compound & system & method & pre-kick Cl-Si surface-attachment bond length [Å] & net Bader charge of the kicked chlorine atom prior to recoil [e] \\
\hline
Si(100)-(2×1):H surface (one H per dimer atom) after substitution of Cl for H at 5.1 sites/nm² & recoil ejection of Cl from the surface, 1.18 nm² slab at 0 K, outermost Cl launched along the outward normal, 1 bond to substrate Si & r2SCAN & 2.06 & -0.74 \\